Simulation summary

1. MoRe₃Al₂ in P4mm: r²SCAN formation energy per atom -0.28 eV/atom
2. ZnGa₂GeP₄ in I4̄: r²SCAN+rVV10 calculated density 4.19 g/cm3, cohesive energy of the solid 3.64 eV/atom
3. CsRh₈Al₆Te₂ in P4/mmm: r²SCAN mean atomic volume 17.6 Å^3/atom
4. CsSc₃O₅ (010) surface in Cmcm: PET-MAD, on structures that it relaxed and DFT didn't (remark: on (010), O next to Sc, H to O) dissociative adsorption energy of H₂O with fragments on neighboring sites, relaxed and evaluated with a machine-learned potential -0.45 eV
5. Sr₁₂Ge₃SiO₈ in I23: r²SCAN calculated density 4.44 g/cm3, energy relative to competing phases 27 meV per atom, cohesive energy of the solid 4.71 eV/atom
6. Ru₄GaAl₄Ge in Pmma: r²SCAN-L calculated density 7.88 g/cm3, N(EF) 0.31 per eV per atom
7. Ba₂ScReO₆ (100) surface in Fm3̄m: RPBE E_ads(H) from RPBE -0.32 eV
8. HgGa₂SnP₄ in I4̄: r²SCAN+rVV10 formation energy per atom -0.24 eV/atom